DFT results

1. Cs₂KBa₂W₂O₈(AsO₄) in P1̄, no. 2: r²SCAN0 (remark: without LO-TO splitting) maximum zone-center phonon frequency (no LO-TO splitting) 987 cm^-1
2. FeAlV₂O₈ in P1̄, no. 2: r²SCAN+U (remark: without LO-TO splitting) maximum zone-center phonon frequency (no LO-TO splitting) 950 cm^-1
3. Sr₄GeSiB₄O₁₄ in P1, no. 1: r²SCAN (remark: without LO-TO splitting) maximum zone-center phonon frequency (no LO-TO splitting) 1409 cm^-1
4. LuCdF5 in P21/c: PBE0 (remark: without LO-TO splitting) maximum zone-center phonon frequency (no LO-TO splitting) 486 cm^-1